PBE+D3(BJ) predicts that InLi (R-3m) (remark: doubtful: it includes the strain energy of another functional's geometry) has an E − E(Fd-3m) of 112.6 meV atom⁻¹. rev-vdW-DF2 gives GeF2 (Pnma) (-1.5% uniaxial strain along [010]) a unit-cell edge length a of 8.369 Å, a unit cell dimension b of 5.230 Å, a unit cell dimension c of 4.348 Å, a ρ_calc of 3.860 g/cm³, an average distance from each atom to its closest neighbor of 1.904 Å and a shortest F nearest-neighbour distance of 1.862 Å. Experiment gives unstrained GeF2 (orthorhombic, P212121) a density of 3.64 g/cm³ (298 K). GGA-PBEsol gives HfTeF2 (P4/mmm) (-1% biaxial strain in the (001) plane) a cell volume per atom of 22.6 Å^3/atom. DFT-LDA predicts that Cr2CaPAs (P3m1) (at 4 GPa) (remark: doubtful) has a cell volume per atom of 16.2 Å^3/atom. AM05 gives InCuNi2 (F-43m) a DOS near EF (about ±0.2 eV) of 0.598 states/eV per atom and an average Fermi velocity of 5.603 10⁵ m/s. PBE+D3(BJ) gives LiCH3O3 (Pna21) (-1% biaxial strain in the (001) plane) (remark: doubtful) a harmonic average of the effective mass of holes over crystal directions of 5.139 m0. PET-OMat-S (machine-learned potential) predicts that AlIn2N2P (Pm) has a lowest optical phonon frequency at Γ (imaginary shown as negative) of 49.14 cm⁻¹. rVV10 predicts that a sheet of SnSeTe (remark: doubtful) has a work function Φ of 5.60 eV. PET-OMat-S (machine-learned potential) gives LuNi2B2C (I4/mmm) (-1% biaxial strain in the (110) plane) an energy relative to the unstrained structure of 2.829 meV atom⁻¹ and an average in-plane normal stress (+ tensile, − compressive) of -4.339 GPa. r²SCAN gives CdZn3S4 (P3m1) a cell volume per atom of 20.9 Å^3/atom. GGA-PBEsol gives ordered Ga0.5Al0.5N (P3m1) (+0.8% biaxial strain in the (0001) plane) a harmonic average of the effective mass of holes over crystal directions of 0.695 m0, an energy relative to the unstrained structure of 1.832 meV atom⁻¹ and an average in-plane normal stress (+ tensile, − compressive) of 3.444 GPa. PW91 predicts that MnCoNa2O4 (I-4m2) (remark: doubtful) has a DOS near EF (about ±0.2 eV) of 0.862 states/eV per atom and a DOS spin polarization near EF of -61.03 %. GGA-PBEsol gives CuYOTe (P3m1) a cell volume per atom of 20.5 Å^3/atom. r²SCAN gives ordered Sn0.5Ge0.5Se0.25Te0.75 (Cm) (+1.5% uniaxial strain along [001], other dimensions held) a harmonic average of the effective mass of holes over crystal directions of 0.307 m0. MACE-MPA-0 (machine-learned potential) gives ZrHf5N6 (P-6m2) (-3.6% biaxial strain in the (11-20) plane, other dimensions held) an energy relative to the unstrained structure of 69.03 meV atom⁻¹ and an average in-plane normal stress (+ tensile, − compressive) of -28.69 GPa. GGA-PBEsol gives a sheet of Nb2SnS6 a work function Φ of 5.53 eV. GW (G₀W₀@PBE) predicts that HfSSe (P3m1) (+6.75% shear strain between [1-100] and [0001]) has a calculated bandgap energy of 1.11 eV. DFT-LDA gives Sc5Al3N8 (P-6m2) (P-6m2 order with 25% unlike pairs) (remark: doubtful: it includes the strain energy of another functional's geometry) a configurational energy relative to the ordered P-6m2 structure containing 75% unlike pairs of -43.16 meV atom⁻¹. GGA-PBE gives beta-Sn3N4 (remark: doubtful: it includes the strain energy of another functional's geometry) a formation energy per atom of 0.35 eV per atom. MACE-MPA-0 (machine-learned potential) gives GaNi2As (Pmn2_1) a formation energy per atom of -0.31 eV per atom. revPBE gives Ta2NbO6 (P-3m1) (-1.2% biaxial strain in the (0001) plane) a DOS near EF (about ±0.2 eV) of 0.706 states/eV per atom. PW91 predicts that NbTaCN (P3m1) (at 5 GPa) has a DOS near EF (about ±0.2 eV) of 0.403 states/eV per atom and an average Fermi velocity of 4.507 10⁵ m/s. GGA-PBEsol predicts that PdPtSe4 (P2_1/c) (+3% uniaxial strain along [010], other dimensions held) (remark: doubtful: the gap is so narrow that the bands may be crossed or inverted) has a calculated direct band gap of 0.637 eV. GGA-PBE predicts that ScSbO4 (Cmmm) has a calculated bandgap energy of 1.44 eV.